First-principles data

Compound  Symmetry  System  Functional  Remark  Work function [eV]
tetragonal Ti4AuIn3 intermetallic  P4/mmm  (110) surface, 4.2 Å thick film  HSE06 hybrid DFT  -  4.20
GaSb  -  (100) film, about 14 Å thick, with P for the outermost Sb  rSCAN  doubtful  4.61
rhombohedral zirconium tantalum sulfide (Zr3TaS8)  R-3m  ultrathin sheet, layer count 2  DFT (PBEsol)  -  5.45
zeta′-Au5Sn(10-10) slab  -  5.9 Å thick film  DFT (PBEsol)  -  4.87
cubic PdGa intermetallic  P2_13  (001) surface, 12.2 Å thick film  N12  -  4.16
CrAl12  -  (001) film, about 8 Å thick, with Zn for the outermost Al  HSEsol  doubtful  4.18
BaIrAs2  Cmcm  (001) surface, 4.5 Å film  SOGGA  -  2.86
RuRh3Co2  P3m1  (11-20) surface, 6.6 Å film  HISS  doubtful  4.28